V3Co2Si [Fd-3m] by PBE -> volume 12.3 Å³/atom